Calculated properties

DFT-r2SCAN gives a neutral As vacancy in Ag2SnAsSe4 (P1) (32-atom cell) a mean radial shift ⟨Δr⟩ of the defect's first neighbours (negative if inward) of 0.377 Å and a displacement d_max of the most displaced host atom of 0.608 Å.

AM05 predicts that HfCuGe2 (P4/nmm) has a density of states N(E) averaged over approximately EF ± 0.4 eV of 0.367 states/eV per atom.

PET-OMAD-S (machine-learned potential) predicts that a neutral Ti vacancy (site 2 of 4) in Ti6InBi (Amm2) (32-atom cell, from the pure elements) has an E_form of 1.57 eV.

r²SCAN+SOC predicts that Mo substituting for Cu in CaCuO2 (P4/mmm) (1 in 8) has a substitution energy of -1.11 eV.

SOGGA gives an yttrium-for-titanium substitution (YTi) in 1T-TiSe2 (1 out of 9) a density of states N(E) averaged over approximately EF ± 0.4 eV of 0.294 states/eV per atom.

HISS predicts that a (110)-oriented film of RbScO2 (approximately 10 Å thick, indexed in the ordered unit cell, with K on the outermost Rb sites) has an ionisation energy of 5.90 eV.

DFT-HSE06 gives a neutral tellurium vacancy (VTe) (site 1 of 2) in Pb5HgTe6 (C2/m) (36-atom cell, chemical potentials of the pure elements) (remark: doubtful: it includes the strain energy of another functional's geometry) an E_form of 0.61 eV.

DFT (LDA) predicts that a (100)-oriented KSnH surface (Ama2) (14.0 Å thick) (remark: doubtful: it includes the strain energy of another functional's geometry) has a surface energy per unit area of 0.47 J/m^2.

r²SCAN+D3(BJ)-ATM+SOC predicts that a neutral S vacancy (next to 2 Mo and 1 W) in WTiMo2S8 (Pmm2) (24-atom cell) has a density of states N(E) averaged over approximately EF ± 0.4 eV of 0.337 states/eV per atom.

BEEF-vdW predicts that neutral interstitial sulfur (S_{i}) in In5S8 (I-4m2) (supercell size: 26 atoms) has a density of states N(E) averaged over approximately EF ± 0.4 eV of 0.076 states/eV per atom.

MEAM (force field) gives Pt3Ni5 (P4/mmm) a lowest optical phonon frequency at Γ (imaginary shown as negative) of 52.23 cm-1.

PET-OMat-S (machine-learned potential) predicts that a (110)-oriented Ni5As surface (C2/m) (12.2 Å thick) has a surface energy per unit area of 1.56 J/m^2.

HISS gives a (010)-oriented MnFe2Ni3 surface (Amm2) (5.2 Å thick) a theoretical Eg of 0.00 eV.

HISS gives the (001) surface of pyrite PdN2 (Pa-3) (7.3 Å film) (remark: doubtful: it includes the strain energy of another functional's geometry) a surface energy per unit area of -2.12 J/m^2.

DFT-PBEsol predicts that the (11-20) surface of Pt3Ni4 (R3m) (6.6 Å film) has a surface energy per unit area of 2.33 J/m^2.

HSEsol gives BaSrZnSeO6 (F-43m) an electron band mass of 0.24 m_0.

rVV10 gives an ultrathin sheet of Co3NiO8 (R-3m) (1L) a cleaving energy of 0.43 J/m^2.

DFT-PBEsol gives a (010)-oriented DyWB4 surface (Pbam) (11.6 Å thick) a net magnetization of 0.81 μB/atom.

DFT-r2SCAN gives GaAl2P3 (Pm) a lattice parameter a of 6.700 Å, a cell parameter along the b axis of 3.869 Å and a cell parameter along the c axis of 9.475 Å.

DFT-r2SCAN gives Ca substituting for Hf in cubic Hf3N4 (I-43d) (1 in 12) a lattice parameter a of 6.730 Å, a mean distance between the dopant and its 8 nearest neighbours of 2.429 Å and a relative change in volume per atom of 1.010 %.

r²SCAN+D3(BJ) gives an antimony-for-sulfur substitution (SbS) (site 7 of 7) in Nb2W2S7Se (P3m1) (4.76% Sb doping) a lattice parameter a of 3.249 Å, a cell parameter along the c axis of 25.26 Å, a mean distance between the dopant and its 3 nearest neighbours of 2.923 Å and a relative change in volume per atom of 1.532 %.

DFT (LDA) predicts that a bismuth-for-tellurium substitution (BiTe) (next to 4 Cd) in Cd4HgZnTe6 (R3) (1 out of 12) has a theoretical HOMO-LUMO gap of 0.000 eV.

optB88-vdW gives an antimony-for-silicon substitution (SbSi) (site 1 of 2) in CaLaAg4Si4 (P4/mmm) (1 out of 16) a density of states N(E) averaged over approximately EF ± 0.4 eV of 0.281 states/eV per atom.

BEEF-vdW predicts that a germanium-for-carbon substitution (GeC) in Nb4AlSnC2 (P-6m2) (1 out of 8) has a density of states N(E) averaged over approximately EF ± 0.4 eV of 0.509 states/eV per atom.